First-principles data

When rutile VO2 is calculated with DFT (r2SCAN), the modulus of rigidity (G) is 120 GPa and the tensile modulus is 310 GPa.
We ran DFT (r2SCAN) on ZrGa2 (space group Cmcm) and found that its modulus of rigidity (G) is 55 GPa and its tensile modulus is 142 GPa.
When Zr3Ga2 (space group P4/mbm) is calculated with DFT (r2SCAN), the modulus of rigidity (G) is 72 GPa and the tensile modulus is 178 GPa.
When InI (space group Fm-3m, no. 225) is calculated with DFT (r2SCAN), the modulus of rigidity (G) is 6 GPa and the tensile modulus is 16 GPa.
We ran DFT (r2SCAN) on brown phase BaNd2CuO5 and found that its modulus of rigidity (G) is 66 GPa and its tensile modulus is 170 GPa.
We ran DFT (r2SCAN) on cotunnite TaON and found that its modulus of rigidity (G) is 85 GPa and its tensile modulus is 233 GPa.
When rock-salt SrSe is calculated with DFT (r2SCAN), the modulus of rigidity (G) is 30 GPa and the tensile modulus is 73 GPa.
When CoRh3O6 (space group P21) is calculated with DFT (r2SCAN), the modulus of rigidity (G) is 132 GPa and the tensile modulus is 339 GPa.